DFT results

In experiments on NbO2 (I41/a), the density is 5.9 g/cm³ (tetragonal, theoretical density) and the cohesive energy is 6.9272 eV per atom (tetragonal, 0 K). When α-NbO2 in I41/a is calculated with DFT-r2SCAN, the D$_{calc}$ is 5.88 g/cm³, the formation energy with respect to competing phases is -20 meV/atom and the cohesive energy of the solid is 6.83 eV/atom.
We ran r2SCAN+rVV10 on orthorhombic Cs$_2$GeCl$_4$ in Cmcm (no spin) and found that its D$_{calc}$ is 3.36 g/cm³ and its cohesive energy of the solid is 3.35 eV/atom.
Measurements on Yb2Pd3Ge5 (Ibam) find a density of 9.23 g/cm³ (U2Co3Si5 type, 298 K, X-ray density, powder XRD Rietveld). We ran DFT-r2SCAN on orthorhombic Yb$_2$Pd$_3$Ge$_5$ in Ibam and found that its D$_{calc}$ is 9.23 g/cm³, its formation energy with respect to competing phases is 4 meV/atom, its cohesive energy of the solid is 4.24 eV/atom and its D(E$_F$) is 0.48 per eV per atom.
We ran DFT-r2SCAN on NaPdH2 in R-3m and found that its D$_{calc}$ is 4.83 g/cm³, its cohesive energy of the solid is 2.55 eV/atom and its D(E$_F$) is 0.106 per eV per atom.
When VO (Fm-3m) is measured, the cohesive energy is 1195 kJ/mol (heats of formation). When VO (rock-salt, Fm-3m) is measured, the density is 5.6 g/cm³ (stoichiometric VO1.00 with many lattice vacancies, pycnometry). When hexagonal vanadium(II) oxide in P6$_3$/mmc is calculated with DFT-r2SCAN, the D$_{calc}$ is 5.74 g/cm³ and the cohesive energy of the solid is 5.97 eV/atom.
We ran r2SCAN+rVV10 on tetragonal Cs$_4$AuCl$_3$ in P4/mmm and found that its D$_{calc}$ is 4.97 g/cm³, its formation energy with respect to competing phases is 10 meV/atom and its cohesive energy of the solid is 3.18 eV/atom.
When Ba6AlSi5 in Amm2 is calculated with DFT-r2SCAN, the D$_{calc}$ is 4.19 g/cm³, the formation energy with respect to competing phases is 14 meV/atom, the cohesive energy of the solid is 3.75 eV/atom and the D(E$_F$) is 0.39 per eV per atom.
We ran r2SCAN+rVV10 on hexagonal Hg$_4$Nb$_3$S$_6$ in P$\bar{6}$2m and found that its D$_{calc}$ is 8.12 g/cm³, its formation energy with respect to competing phases is -23 meV/atom, its cohesive energy of the solid is 4.10 eV/atom and its D(E$_F$) is 0.40 per eV per atom.
When Pd₂AuTe₃Se₃ in P31m, No. 157 is calculated with r2SCAN+rVV10, the D$_{calc}$ is 8.50 g/cm³, the formation energy with respect to competing phases is 26 meV/atom, the cohesive energy of the solid is 3.38 eV/atom and the D(E$_F$) is 0.54 per eV per atom.
When rhombohedral KNa$_2$Au$_3$Sb$_2$ in R$\bar{3}$m is calculated with DFT-r2SCAN, the D$_{calc}$ is 7.19 g/cm³, the formation energy with respect to competing phases is -8 meV/atom and the cohesive energy of the solid is 2.79 eV/atom.
We ran r2SCAN+rVV10 on orthorhombic Lu$_2$Ir$_2$Ga in Immm and found that its D$_{calc}$ is 14.12 g/cm³, its formation energy with respect to competing phases is 6 meV/atom, its cohesive energy of the solid is 6.45 eV/atom and its D(E$_F$) is 0.41 per eV per atom.
We ran DFT-r2SCAN on Ti2NbSn in Fm-3m and found that its D$_{calc}$ is 7.16 g/cm³, its formation energy with respect to competing phases is 65 meV/atom, its cohesive energy of the solid is 5.06 eV/atom and its D(E$_F$) is 0.84 per eV per atom.